Computed values

Formula, Symmetry, Theory, Remark, E_form [eV/atom]
Mn5Fe3, I4/mmm, rSCAN, doubtful: it includes the strain energy of another functional's geometry, 0.55
Hf2V2Si3Ge, "Pm, No. 6", SevenNet-l3i5 (machine-learned potential), -, -0.50
NaNS2, Imm2, rSCAN, doubtful: it includes the strain energy of another functional's geometry, -0.02
Cu4SnAs10, "R3m, No. 160", LDA, -, 0.16
GeY2S4, I-4m2, LDA, -, -1.64
Sc2InAlN4, "R3m, No. 160", GGA-PBEsol, -, -1.28
WS3, "P6/mmm, No. 191", r²SCAN, doubtful: it includes the strain energy of another functional's geometry, -0.06
K2ClF, "P4/mmm, No. 123", GGA-PBE, -, -2.26
K5AgSe3, "P-62m, No. 189", SevenNet-l3i5 (machine-learned potential), -, -0.90
Ag3Au3Sn2, "Pm, No. 6", r²SCAN, doubtful: it includes the strain energy of another functional's geometry, -0.02
MgCdSn2O6, "R3, No. 146", GGA-PBE, -, -1.74
Ge2AsF, "Pmn2_1, No. 31", LDA, -, -0.71
ordered Sn0.125Si0.875, "P3m1, No. 156", rev-vdW-DF2, doubtful: it includes the strain energy of another functional's geometry, 0.11
CdHg2Te3, Cm, GGA-PBEsol, -, -0.24
SnCuPF, "P4/mmm, No. 123", GGA-PBE, -, -0.66
ordered NiSi0.125Ge0.875, "Pm, No. 6", GGA-PBE, doubtful: it includes the strain energy of another functional's geometry, -0.32
RhSe2, "P-3m1, No. 164", PET-OMAD-S (machine-learned potential), doubtful: it includes the strain energy of another functional's geometry, -0.39
InPS2, "P-6m2, No. 187", PET-MAD-S 1.6 (machine-learned potential), -, 0.16
Pb2CaCl6, "I4/mmm, No. 139", PET-MAD-S 1.6 (machine-learned potential), -, -1.69
Rb2KNiF5, "P4/mbm, No. 127", PBE+U, -, -2.58
ordered Mg0.5Zn0.5Se, "Cm, No. 8", GGA-PBEsol, -, -0.92
Y2ScInN4, "R3m, No. 160", MACE-MPA-0 (machine-learned potential), -, -1.25
Al2O2Se, "I4/mmm, No. 139", MACE-MPA-0 (machine-learned potential), -, -1.94
MgZn5Se3Te3, "P3m1, No. 156", r²SCAN+rVV10, -, -0.71